Computed values

SrPdAl3 (space group I4mm, no. 107), +2.25% shear strain between [001] and [110]
functional: r2SCAN
remark: without LO-TO splitting
highest-frequency Γ mode without LO–TO splitting: 309 1/cm